Relaxed structures from a DFT study of the Si vacancy at the Frank partial of vacancy type in Si (Fd-3m)

They can include metastable forms and reference structures, such as a clean host or a free molecule. Learned potentials proposed many of the starting structures, and made any amorphous part.

The defect in the dipole's cell (Si615), relaxed in r2SCAN:
615
Lattice="21.269 -20.057 -2.2998 19.0102 20.057 1.6686 0 0 15.3992" pbc="T T T"
Si 31.871 -7.047 -0.551
Si 34.053 -6.05 -0.584
Si 34.058 -3.655 -0.614
Si 29.593 -3.13 -0.61
Si 36.296 -2.801 -0.625
Si 20.717 -16.533 -0.355
Si 22.999 -13.386 -0.364
Si 23.03 -11.032 -0.367
Si 29.72 -10.589 -0.44
Si 25.259 -10.155 -0.392
Si 25.294 -7.794 -0.391
Si 20.739 -7.297 -0.357
Si 27.483 -6.782 -0.429
Si 27.51 -4.401 -0.414
Si 22.929 -4.209 -0.355
Si 18.595 -1.125 -0.355
Si 18.446 -17.294 -0.347
Si 20.744 -14.181 -0.346
Si 16.185 -13.331 -0.309
Si 16.199 -10.967 -0.302
Si 18.481 -10.345 -0.334
Si 18.5 -8.025 -0.339
Si 14.024 -6.884 -0.301
Si 20.73 -4.99 -0.348
Si 14.04 -4.549 -0.333
Si 16.345 -4.167 -0.343
Si 22.749 -1.929 -0.277
Si 11.753 -9.717 -0.206
Si 11.734 -7.329 -0.178
Si 24.852 -1.096 -0.204
Si 7.415 -6.031 -0.123
Si 7.416 -3.622 -0.066
Si 9.679 -2.875 -0.06
Si 24.824 1.171 -0.099
Si 2.828 -0.39 0.026
Si 7.317 0.435 0.123
Si 27.103 1.398 0.054
Si 9.557 -0.342 0.236
Si 30.735 0.365 1.081
Si 32.97 -0.429 1.189
Si 30.738 -3.88 1.321
Si 32.921 -2.867 1.307
Si 13.184 -1.366 1.277
Si 39.718 -0.413 1.289
Si 37.47 0.375 1.271
Si 30.728 -6.313 1.373
Si 15.461 -1.128 1.439
Si 30.616 2.906 1.367
Si 32.887 3.65 1.36
Si 32.919 6.07 1.4
Si 26.371 -13.254 1.537
Si 26.401 -10.876 1.527
Si 28.581 -9.871 1.489
Si 28.619 -7.479 1.482
Si 24.127 -7.132 1.541
Si 26.31 -3.845 1.536
Si 15.435 1.139 1.54
Si 28.542 7.356 1.481
Si 28.51 9.744 1.506
Si 21.867 -17.302 1.565
Si 24.122 -16.496 1.561
Si 17.321 -14.136 1.608
Si 24.144 -14.13 1.557
Si 19.598 -13.429 1.583
Si 19.625 -11.088 1.586
Si 21.879 -10.316 1.563
Si 15.107 -10.101 1.631
Si 21.9 -7.982 1.564
Si 15.11 -7.756 1.618
Si 17.4 -7.245 1.589
Si 17.42 -4.946 1.582
Si 24.124 -4.803 1.56
Si 19.637 -4.224 1.58
Si 12.973 -3.655 1.59
Si 19.605 -1.917 1.577
Si 21.745 -1.142 1.643
Si 17.542 1.971 1.621
Si 26.249 6.921 1.62
Si 24.077 11.028 1.579
Si 24.169 13.375 1.567
Si 19.596 14.121 1.621
Si 21.854 17.283 1.633
Si 12.831 -10.65 1.7
Si 26.062 -1.557 1.725
Si 21.692 1.159 1.698
Si 23.929 4.217 1.684
Si 17.368 4.255 1.7
Si 12.777 4.425 1.75
Si 26.238 4.585 1.658
Si 19.567 5.056 1.7
Si 19.551 7.376 1.732
Si 15.005 7.813 1.741
Si 17.329 13.37 1.689
Si 19.601 16.489 1.659
Si 8.421 -6.997 1.8
Si 10.665 -6.372 1.772
Si 10.668 -3.952 1.823
Si 23.827 1.942 1.802
Si 12.809 6.804 1.769
Si 21.717 8.317 1.793
Si 15.108 10.169 1.773
Si 10.575 10.604 1.779
Si 21.732 10.75 1.831
Si 17.397 11.026 1.812
Si 3.979 -3.582 1.874
Si 6.252 -2.822 1.876
Si 3.998 2.791 1.938
Si 10.695 3.148 1.937
Si 6.231 3.658 1.933
Si 6.242 6.055 1.911
Si 8.42 7.061 1.883
Si 6.198 -0.403 2.017
Si 27.678 0.146 2.035
Si 3.963 0.394 1.966
Si 10.569 0.681 2.223
Si 29.716 -0.662 2.95
Si 12.605 -0.122 3.146
Si 34.089 0.397 3.138
Si 34.058 -3.656 3.233
Si 29.593 -3.131 3.24
Si 36.297 -2.804 3.217
Si 36.325 -0.41 3.183
Si 31.87 -7.048 3.296
Si 34.052 -6.051 3.26
Si 34.033 2.812 3.267
Si 36.307 3.553 3.255
Si 29.615 3.974 3.334
Si 31.863 7.017 3.341
Si 20.87 13.024 3.315
Si 29.719 -10.589 3.408
Si 27.483 -6.783 3.42
Si 27.51 -4.403 3.435
Si 16.451 -1.9 3.384
Si 29.616 6.395 3.379
Si 27.421 10.675 3.446
Si 18.449 -17.3 3.502
Si 20.717 -16.534 3.492
Si 20.744 -14.181 3.502
Si 23 -13.386 3.485
Si 16.185 -13.33 3.539
Si 16.199 -10.966 3.547
Si 23.032 -11.033 3.483
Si 18.482 -10.346 3.516
Si 25.26 -10.155 3.457
Si 18.5 -8.026 3.511
Si 25.294 -7.794 3.458
Si 20.739 -7.297 3.493
Si 14.022 -6.887 3.548
Si 20.73 -4.99 3.502
Si 14.038 -4.552 3.516
Si 16.343 -4.171 3.505
Si 22.929 -4.209 3.495
Si 18.592 -1.132 3.492
Si 18.539 1.169 3.547
Si 14.219 1.581 3.459
Si 25.153 7.795 3.546
Si 25.133 10.14 3.507
Si 22.993 14.103 3.481
Si 11.75 -9.719 3.641
Si 22.749 -1.93 3.571
Si 24.853 -1.097 3.645
Si 20.68 1.945 3.612
Si 27.31 3.685 3.581
Si 20.643 4.252 3.613
Si 16.16 4.819 3.635
Si 22.847 5.008 3.597
Si 22.853 7.317 3.598
Si 13.929 13.259 3.636
Si 16.165 14.116 3.605
Si 16.174 16.478 3.594
Si 18.439 17.258 3.572
Si 11.732 -7.332 3.672
Si 7.351 -6.074 3.74
Si 24.824 1.171 3.745
Si 13.971 3.866 3.651
Si 16.147 7.144 3.666
Si 11.667 7.496 3.703
Si 18.372 8.004 3.664
Si 11.713 9.885 3.696
Si 13.9 10.883 3.663
Si 7.389 -3.653 3.787
Si 9.66 -2.897 3.79
Si 0.583 0.374 3.847
Si 9.559 6.326 3.807
Si 18.575 10.313 3.8
Si 2.822 -0.412 3.871
Si 27.103 1.396 3.902
Si 7.366 2.87 3.859
Si 9.546 3.893 3.854
Si 7.312 0.431 3.969
Si 9.547 -0.355 4.085
Si 30.735 0.364 4.93
Si 32.97 -0.429 5.037
Si 13.173 -1.375 5.127
Si 39.723 -0.44 5.114
Si 37.476 0.365 5.115
Si 30.728 -6.313 5.222
Si 30.738 -3.881 5.171
Si 32.922 -2.867 5.155
Si 30.616 2.906 5.216
Si 32.888 3.649 5.209
Si 32.919 6.07 5.249
Si 28.581 -9.87 5.34
Si 28.619 -7.478 5.333
Si 15.45 -1.146 5.29
Si 28.541 7.354 5.328
Si 28.506 9.742 5.347
Si 19.642 13.958 5.325
Si 21.864 -17.307 5.41
Si 24.121 -16.499 5.409
Si 24.143 -14.132 5.406
Si 19.598 -13.43 5.432
Si 26.371 -13.255 5.387
Si 19.626 -11.089 5.436
Si 26.401 -10.876 5.377
Si 21.881 -10.316 5.413
Si 21.902 -7.982 5.413
Si 17.399 -7.245 5.438
Si 24.128 -7.132 5.392
Si 17.419 -4.946 5.431
Si 24.124 -4.803 5.41
Si 19.636 -4.224 5.429
Si 26.311 -3.845 5.386
Si 12.964 -3.664 5.438
Si 19.604 -1.918 5.426
Si 15.423 1.118 5.39
Si 21.542 10.36 5.4
Si 23.913 10.97 5.381
Si 24.08 13.321 5.426
Si 19.614 16.382 5.426
Si 17.321 -14.135 5.455
Si 12.829 -10.651 5.547
Si 15.106 -10.102 5.479
Si 15.11 -7.757 5.468
Si 21.745 -1.142 5.492
Si 21.691 1.159 5.546
Si 17.529 1.938 5.471
Si 23.929 4.216 5.52
Si 26.238 4.581 5.503
Si 26.248 6.915 5.459
Si 21.732 8.054 5.527
Si 17.324 13.347 5.508
Si 21.844 17.253 5.473
Si 8.407 -7.007 5.648
Si 10.654 -6.381 5.619
Si 26.061 -1.558 5.575
Si 23.827 1.942 5.646
Si 17.343 4.213 5.55
Si 12.768 4.416 5.599
Si 19.543 4.976 5.552
Si 12.789 6.792 5.62
Si 19.522 7.271 5.566
Si 14.976 7.795 5.592
Si 15.004 10.148 5.595
Si 10.573 10.604 5.626
Si 17.233 11.003 5.579
Si 10.659 -3.962 5.673
Si 3.979 -3.573 5.731
Si 6.248 -2.814 5.729
Si 8.419 7.06 5.733
Si 3.959 0.391 5.81
Si 3.996 2.789 5.783
Si 10.689 3.142 5.786
Si 6.23 3.657 5.78
Si 6.241 6.054 5.759
Si 6.197 -0.4 5.867
Si 27.678 0.145 5.885
Si 10.565 0.675 6.069
Si 29.717 -0.662 6.8
Si 36.327 -0.406 7.03
Si 12.601 -0.126 6.995
Si 34.089 0.397 6.986
Si 31.872 -7.046 7.145
Si 34.055 -6.049 7.106
Si 34.061 -3.654 7.081
Si 29.595 -3.131 7.09
Si 36.299 -2.801 7.063
Si 34.032 2.812 7.117
Si 36.305 3.555 7.101
Si 16.449 -1.905 7.235
Si 29.614 3.974 7.183
Si 29.615 6.394 7.227
Si 31.862 7.017 7.189
Si 20.717 -16.537 7.342
Si 23.001 -13.387 7.335
Si 23.034 -11.032 7.334
Si 29.716 -10.589 7.262
Si 25.263 -10.154 7.309
Si 25.295 -7.793 7.309
Si 20.74 -7.297 7.343
Si 27.485 -6.78 7.272
Si 27.509 -4.399 7.288
Si 22.929 -4.209 7.344
Si 18.59 -1.139 7.344
Si 14.215 1.578 7.309
Si 25.086 10.122 7.316
Si 27.388 10.667 7.267
Si 18.441 -17.286 7.354
Si 20.746 -14.183 7.352
Si 16.184 -13.331 7.389
Si 16.198 -10.967 7.395
Si 18.482 -10.346 7.365
Si 18.501 -8.026 7.359
Si 14.018 -6.889 7.396
Si 20.73 -4.99 7.351
Si 14.035 -4.555 7.365
Si 16.34 -4.175 7.356
Si 22.749 -1.929 7.421
Si 18.538 1.16 7.4
Si 27.309 3.685 7.429
Si 22.85 4.975 7.45
Si 25.151 7.781 7.387
Si 20.613 11.07 7.435
Si 20.682 13.401 7.372
Si 16.17 14.116 7.436
Si 22.955 14.121 7.365
Si 16.177 16.477 7.436
Si 18.453 17.215 7.373
Si 11.738 -9.72 7.48
Si 11.728 -7.334 7.519
Si 24.852 -1.096 7.494
Si 20.681 1.928 7.469
Si 13.965 3.863 7.501
Si 20.643 4.231 7.47
Si 16.152 4.812 7.484
Si 16.146 7.137 7.508
Si 22.861 7.277 7.45
Si 18.369 7.984 7.489
Si 18.365 10.316 7.515
Si 13.877 10.883 7.52
Si 13.93 13.258 7.478
Si 7.358 -6.06 7.589
Si 7.394 -3.642 7.637
Si 9.663 -2.892 7.639
Si 24.823 1.172 7.592
Si 11.66 7.494 7.556
Si 11.699 9.884 7.551
Si 2.825 -0.393 7.725
Si 0.575 0.367 7.688
Si 7.366 2.873 7.71
Si 9.546 3.892 7.704
Si 9.556 6.325 7.658
Si 7.313 0.435 7.819
Si 27.102 1.396 7.751
Si 9.548 -0.352 7.936
Si 30.736 0.364 8.781
Si 32.973 -0.429 8.889
Si 30.742 -3.881 9.022
Si 32.926 -2.868 9.007
Si 13.177 -1.372 8.979
Si 39.708 -0.385 8.982
Si 37.461 0.385 8.969
Si 30.734 -6.313 9.074
Si 15.454 -1.14 9.139
Si 30.613 2.907 9.067
Si 32.886 3.65 9.06
Si 32.917 6.07 9.099
Si 26.373 -13.253 9.239
Si 26.405 -10.875 9.231
Si 28.587 -9.87 9.196
Si 28.623 -7.478 9.184
Si 24.127 -7.13 9.242
Si 26.308 -3.838 9.238
Si 15.426 1.125 9.239
Si 28.54 7.353 9.175
Si 28.489 9.74 9.183
Si 21.864 -17.298 9.268
Si 24.122 -16.493 9.261
Si 17.32 -14.132 9.307
Si 24.144 -14.128 9.258
Si 19.598 -13.43 9.282
Si 19.625 -11.089 9.285
Si 21.88 -10.316 9.262
Si 15.101 -10.102 9.325
Si 21.901 -7.981 9.264
Si 15.11 -7.757 9.315
Si 17.399 -7.247 9.287
Si 17.419 -4.948 9.281
Si 24.123 -4.801 9.26
Si 19.636 -4.227 9.28
Si 12.969 -3.661 9.289
Si 19.604 -1.921 9.278
Si 21.745 -1.148 9.345
Si 17.533 1.947 9.32
Si 26.249 6.913 9.31
Si 24.064 10.977 9.286
Si 24.093 13.337 9.287
Si 19.54 14.173 9.305
Si 19.572 16.519 9.335
Si 21.843 17.28 9.331
Si 12.823 -10.65 9.391
Si 26.054 -1.548 9.431
Si 21.693 1.152 9.404
Si 17.351 4.224 9.398
Si 23.932 4.204 9.379
Si 26.237 4.578 9.353
Si 19.55 5.002 9.396
Si 19.535 7.307 9.407
Si 14.984 7.804 9.438
Si 21.771 8.036 9.387
Si 15.012 10.163 9.444
Si 21.79 10.347 9.353
Si 17.234 11.037 9.436
Si 17.285 13.386 9.377
Si 8.417 -7 9.497
Si 10.661 -6.375 9.468
Si 10.665 -3.955 9.523
Si 23.83 1.932 9.502
Si 12.769 4.421 9.45
Si 12.796 6.798 9.469
Si 10.567 10.605 9.482
Si 3.984 -3.554 9.582
Si 6.254 -2.804 9.579
Si 3.997 2.797 9.635
Si 10.69 3.147 9.637
Si 6.231 3.661 9.631
Si 6.241 6.057 9.611
Si 8.418 7.061 9.584
Si 6.2 -0.391 9.718
Si 27.674 0.151 9.737
Si 3.963 0.404 9.662
Si 10.568 0.681 9.918
Si 29.713 -0.66 10.649
Si 12.605 -0.12 10.845
Si 34.089 0.398 10.839
Si 34.059 -3.655 10.939
Si 29.594 -3.13 10.939
Si 36.297 -2.801 10.927
Si 36.327 -0.405 10.887
Si 31.873 -7.047 11.002
Si 34.054 -6.051 10.97
Si 34.031 2.813 10.967
Si 36.303 3.56 10.955
Si 29.61 3.976 11.035
Si 31.859 7.018 11.04
Si 29.728 -10.588 11.117
Si 27.484 -6.781 11.12
Si 27.51 -4.401 11.135
Si 16.452 -1.901 11.085
Si 29.611 6.397 11.08
Si 27.44 10.67 11.138
Si 18.445 -17.29 11.204
Si 20.716 -16.532 11.196
Si 20.744 -14.18 11.203
Si 23 -13.386 11.186
Si 16.184 -13.329 11.24
Si 16.194 -10.965 11.245
Si 23.031 -11.032 11.183
Si 18.479 -10.346 11.214
Si 25.26 -10.154 11.158
Si 18.5 -8.026 11.21
Si 25.295 -7.793 11.158
Si 20.739 -7.297 11.193
Si 14.026 -6.886 11.245
Si 20.73 -4.988 11.202
Si 14.04 -4.551 11.215
Si 16.344 -4.171 11.206
Si 22.93 -4.208 11.196
Si 18.593 -1.134 11.194
Si 18.54 1.166 11.25
Si 14.22 1.584 11.159
Si 25.166 7.779 11.246
Si 25.167 10.12 11.204
Si 20.689 13.438 11.228
Si 22.966 14.141 11.221
Si 11.758 -9.718 11.339
Si 22.749 -1.928 11.276
Si 20.68 1.942 11.318
Si 27.304 3.69 11.285
Si 20.645 4.247 11.318
Si 16.159 4.821 11.333
Si 22.859 4.974 11.312
Si 22.879 7.27 11.313
Si 18.381 7.996 11.337
Si 18.403 10.328 11.345
Si 20.652 11.104 11.284
Si 13.915 13.263 11.336
Si 16.142 14.133 11.304
Si 16.164 16.495 11.295
Si 18.418 17.298 11.262
Si 11.739 -7.331 11.366
Si 7.371 -6.05 11.437
Si 24.847 -1.082 11.354
Si 13.971 3.869 11.35
Si 16.156 7.148 11.354
Si 11.665 7.497 11.406
Si 11.705 9.887 11.403
Si 13.883 10.888 11.372
Si 7.402 -3.633 11.485
Si 9.671 -2.885 11.489
Si 24.819 1.19 11.462
Si 9.56 6.328 11.508
Si 2.826 -0.382 11.575
Si 0.576 0.38 11.554
Si 27.101 1.4 11.605
Si 7.368 2.877 11.56
Si 9.547 3.896 11.555
Si 7.317 0.441 11.669
Si 9.553 -0.346 11.786
Si 30.734 0.365 12.63
Si 32.97 -0.428 12.739
Si 13.182 -1.366 12.828
Si 39.716 -0.405 12.844
Si 37.468 0.38 12.823
Si 30.728 -6.312 12.925
Si 30.738 -3.879 12.872
Si 32.921 -2.866 12.858
Si 30.613 2.908 12.917
Si 32.886 3.651 12.91
Si 32.917 6.071 12.949
Si 28.581 -9.87 13.041
Si 28.619 -7.478 13.033
Si 15.459 -1.134 12.989
Si 28.54 7.357 13.034
Si 28.519 9.743 13.049
Si 21.865 -17.299 13.117
Si 24.123 -16.495 13.113
Si 24.144 -14.13 13.108
Si 19.597 -13.428 13.133
Si 26.371 -13.254 13.088
Si 19.623 -11.088 13.135
Si 26.401 -10.875 13.078
Si 21.878 -10.316 13.112
Si 21.901 -7.982 13.113
Si 17.4 -7.244 13.138
Si 24.127 -7.132 13.091
Si 17.42 -4.944 13.132
Si 24.125 -4.803 13.11
Si 19.638 -4.222 13.131
Si 26.31 -3.843 13.085
Si 12.974 -3.654 13.138
Si 19.606 -1.914 13.129
Si 15.431 1.132 13.089
Si 24.087 10.99 13.138
Si 24.107 13.35 13.137
Si 19.537 14.204 13.142
Si 17.32 -14.133 13.156
Si 15.107 -10.101 13.181
Si 15.11 -7.755 13.167
Si 21.746 -1.136 13.196
Si 17.537 1.956 13.17
Si 17.357 4.235 13.248
Si 26.233 4.586 13.213
Si 19.555 5.019 13.247
Si 26.246 6.92 13.176
Si 21.78 8.064 13.244
Si 21.81 10.377 13.207
Si 17.291 13.395 13.224
Si 19.571 16.545 13.182
Si 21.847 17.293 13.182
Si 12.831 -10.649 13.25
Si 8.439 -6.992 13.34
Si 10.678 -6.368 13.314
Si 26.061 -1.555 13.276
Si 21.693 1.166 13.255
Si 23.919 4.25 13.266
Si 12.775 4.426 13.3
Si 12.805 6.804 13.318
Si 19.545 7.325 13.26
Si 14.996 7.812 13.287
Si 15.037 10.171 13.29
Si 10.586 10.605 13.341
Si 17.266 11.046 13.28
Si 10.671 -3.948 13.372
Si 3.993 -3.546 13.428
Si 6.262 -2.797 13.427
Si 23.822 1.968 13.371
Si 8.422 7.062 13.436
Si 3.965 0.405 13.515
Si 3.998 2.799 13.487
Si 10.694 3.151 13.486
Si 6.233 3.661 13.483
Si 6.244 6.057 13.462
Si 6.203 -0.386 13.567
Si 27.677 0.148 13.587
Si 10.572 0.686 13.769
Si 29.715 -0.661 14.5
Si 36.325 -0.406 14.735
Si 12.608 -0.115 14.695
Si 34.088 0.398 14.689
Si 34.031 2.813 14.817
Si 36.304 3.557 14.804
Si 16.455 -1.896 14.935
Si 29.614 3.975 14.885
Si 29.616 6.396 14.931
Si 31.863 7.018 14.891
Si 14.223 1.588 15.009
Si 27.448 10.679 14.991
Si 20.692 13.469 15.043
Si 18.544 1.177 15.101
Si 27.308 3.688 15.135
Si 25.149 7.801 15.109
Si 25.172 10.14 15.06
Si 20.682 11.144 15.143
Si 22.98 14.152 15.067
Si 18.436 17.266 15.135
Si 20.684 1.96 15.169
Si 13.977 3.875 15.2
Si 20.648 4.271 15.174
Si 16.165 4.831 15.183
Si 22.838 5.067 15.199
Si 16.168 7.159 15.204
Si 22.832 7.4 15.239
Si 18.393 8.016 15.192
Si 18.437 10.348 15.206
Si 13.936 10.885 15.241
Si 13.932 13.259 15.194
Si 16.164 14.117 15.169
Si 16.175 16.482 15.153
Si 11.674 7.498 15.256
Si 11.736 9.888 15.264
Si 0.58 0.378 15.405
Si 7.368 2.874 15.412
Si 9.55 3.895 15.405
Si 9.564 6.328 15.359
